With r2SCAN+SOC, we obtain for the Ti3AsSe3(0001) surface [P6_3/m] (8.8 Å thick film) (remark: doubtful: it includes the strain energy of another functional's geometry) a specific surface energy of 0.96 J/m².
Calculations on the ordered Rb2Se0.5Te0.5(11-20) surface [R-3m] (5.8 Å thick film) with TM (remark: doubtful: it includes the strain energy of another functional's geometry) yield a specific surface energy of 0.21 J/m².
Calculations on the (001) surface of AlP [P42/mnm] (15.6 Å film) with HSE06 yield a specific surface energy of 0.92 J/m².
With r2SCAN-L, we obtain for the Ba4AuAg2(110) surface [C2/m] (13.8 Å thick film) (remark: doubtful: it includes the strain energy of another functional's geometry) a specific surface energy of 0.49 J/m².
Calculations on the Lu2Cu2In(100) surface [P4/mbm] (3.6 Å thick film) with r2SCAN+D3(BJ)-ATM (remark: doubtful: it includes the strain energy of another functional's geometry) yield a specific surface energy of 1.59 J/m².
Calculations on the Ti2VC3(100) surface [I4/mmm] (6.0 Å thick film) with r2SCAN yield a specific surface energy of 3.53 J/m².
Calculations on the LaTaGe(100) surface [P4/nmm] (4.0 Å thick film) with PBEsol yield a specific surface energy of 1.64 J/m².
Calculations on the LaPtAs(11-20) surface [P-6m2] (6.5 Å thick film) with PBEsol yield a specific surface energy of 1.29 J/m².